Computed values

compound; system; functional; remark; molecular adsorption energy (negative if bound) [eV]
a-SiO2 with a surface OH coverage of 4.1 per nm²; dicobalt hexacarbonyl tert-butylacetylene adsorbed, surface cell area 1.45 nm²; ωB97M-V//r2SCAN+rVV10; "not checked against measurements; its electronic state is in doubt; one patch of a glass that a learned potential made; the slab has a lower form"; -1.16